Simulation summary

Crystal & Space group & Functional & Density of states within about 0.2 eV of the Fermi energy [states/eV per atom] \\
\hline
HfTa2Mo2C5 & C2/m & WC & 0.294 \\